Simulation summary

According to PET-OMat-S (machine-learned potential), Ga<sub>3</sub>BP<sub>3</sub>Sb (space group P3m1, no. 156) has a bulk modulus B<sub>0</sub> of 74 GPa.